Calculated properties

compound	symmetry	theory	largest spin moment on one atom [μB]
orthorhombic Ti2MoNbO8	C222	HSE	2.427